Fe2Co2Al7 in C2/m, No. 12 / r2SCAN meta-GGA / net moment: 0.46 μB per atom
Ti3MoMn2 in P4/mmm, No. 123 / r2SCAN meta-GGA / net moment: 0.00 μB per atom
Mn4AuAlC2 in P-6m2, No. 187 / r2SCAN meta-GGA / net moment: 0.00 μB per atom
NiH2F6 in C2/c / r2SCAN+U / net moment: 0.00 μB per atom
CuCrIrO6 in P-31c / r2SCAN meta-GGA / net moment: 0.00 μB per atom
ScCoNi2C in P4/mmm / r2SCAN meta-GGA / net moment: 0.36 μB per atom
RbK3Pt2As2 in Pm, No. 6 / r2SCAN+rVV10 / net moment: 0.12 μB per atom
NaAgIrCl6 in P-31c / r2SCAN meta-GGA / net moment: 0.11 μB per atom